Calculated properties

MgIn2SeSTe2 (space group P1) by r2SCANh (remark: doubtful: it includes the strain energy of another functional's geometry) → mixing energy relative to MgIn<sub>2</sub>Se<sub>2</sub>Te<sub>2</sub> and MgIn<sub>2</sub>S<sub>2</sub>Te<sub>2</sub> in the C2 structure 0.278 meV per atom